First-principles data

hybrid DFT (HSE06) predicts that a complex of an Ag dopant on a Zn site and a Sn dopant on a Zn site in wurtzite zinc oxide (P63mc) (charge +2, spin 1/2, about C1 symmetry, nucleus: Zn with 4 O at 1.96 to 1.98 Å, 3.47 Å from the atom with the most spin) (remark: the sign means little, as η is near 1) has a CQ(⁶⁷Zn) of 2.06 MHz and a η_EFG of 0.91.
r2SCAN on HSE06 geometries gives a complex of a W dopant on an In site and a Zn-on-Ga antisite defect in IGZO (InGaZnO4) (P2/m) (Ga and Zn ordered in rows, charge 0, spin 1, on the In site with 6 O at a mean 2.19 Å, about Cs symmetry, nucleus: Zn with 4 O at 1.97 to 2.07 Å, part of the defect, 3.62 Å from the atom with the most spin) (remark: sensitive to the k-mesh) a CQ(⁶⁷Zn) of 7.94 MHz and an atomic spin population (Voronoi partitioning) of 0.002 electrons.